First-principles data

- WC (P-6m2, #187), WC-type phase, under pure shear stress on (10-10) along [0001]: PBEsol (remark: not checked against measurements) engineering shear strain γ at the ideal shear strength 15.2 %
- GaSb (F-43m), in shear on (110) along [1-10], other stresses relaxed: r2SCAN (remark: not checked against measurements) engineering shear strain γ at the ideal shear strength 28 %
- TiO2 (P42/mnm, #136), rutile structure, shear on the (001) plane in the [010] direction, remaining stresses relaxed to zero: RPBE (remark: not checked against measurements; in r2SCAN an instability sets in before the peak) engineering shear strain γ at the ideal shear strength 31.5 %
- W5Si3 (I4/mcm, #140), W5Si3-type phase, under pure shear stress on (110) along [001]: r2SCAN (remark: not checked against measurements) engineering shear strain γ at the ideal shear strength 25.5 %
- Ni2Al3 (P-3m1, #164), D513, (11-20) plane sheared toward [0001], other stresses relaxed: RPBE (remark: not checked against measurements; the indices depend on the axes' setting, which may be turned 180° about c from the usual one) engineering shear strain γ at the ideal shear strength 19.2 %
- FeAl (Pm-3m), in shear on (110) along [001], other stresses relaxed: PBEsol (remark: not checked against measurements; in r2SCAN an instability sets in before the peak) engineering shear strain γ at the ideal shear strength 24.5 %